First-principles data

Formula & Functional & Remark & KG electrical resistivity at 300 K [μΩ cm] \\
\hline
amorphous W62Ni14Nb13Mo11 & r2SCAN & a learned potential made the glass; some cells are partly ordered & 128 \\